First-principles data

Measurements on TaNO (phase not stated) find a band gap of 2.4 eV (n-type). Within HSE, a TaNO(110) slab in I4<sub>1</sub>md (thickness t = 9.7 Å) is found to have a calculated band gap E<sub>g</sub> of 3.20 eV. Neutral U on the W site in UWB<sub>4</sub> in Cmmm (24-site supercell) was studied in r²SCAN, where its density of states N(E) averaged over approximately E<sub>F</sub> ± 0.4 eV equals 0.568 states/eV per atom, its near-E<sub>F</sub> spin polarization equals 18.71 % and its highest spin moment of any atom equals 1.675 μB. Within PET-OMat-S (machine-learned potential), a neutral Bi vacancy (site 1 of 2) in parkerite-type Ni<sub>3</sub>Bi<sub>2</sub>Se<sub>2</sub> (28-atom simulation cell, with respect to the elemental phases) is found to have a formation enthalpy of 0.55 eV. RbAlBiH in P3m1 was studied in HSE, where its a-axis length equals 4.516 Å, its cell length c equals 6.420 Å, its theoretical density equals 4.723 g/cm3, its mean nearest-neighbour distance equals 2.217 Å and its nearest-neighbor distance averaged over Al atoms equals 1.652 Å. B<sub>4</sub>AlSb<sub>2</sub>PAs<sub>2</sub> in Imm2 was studied in SCAN (remark: doubtful: it includes the strain energy of another functional's geometry), where its mixing energy relative to B<sub>4</sub>AlP<sub>3</sub>As<sub>2</sub> and B<sub>4</sub>AlSb<sub>3</sub>As<sub>2</sub> in the Imm2 structure equals 3.293 meV per atom. A (100) film of Mg<sub>2</sub>ScSn<sub>3</sub> (thickness ≈ 9 Å, indexed as {110} in the underlying tetragonal cell, Cd substituted for the outermost Mg) was studied in LDA, where its WF equals 4.34 eV. Within BLYP, V<sub>5</sub>Ru<sub>2</sub> in C2/m is found to have a density of states N(E) averaged over approximately E<sub>F</sub> ± 0.2 eV of 0.679 states/eV per atom. Within r²SCAN, a Cd<sub>2</sub>OSe(110) slab in Cmc2<sub>1</sub> (thickness t = 3.6 Å) is found to have an EA of 3.80 eV.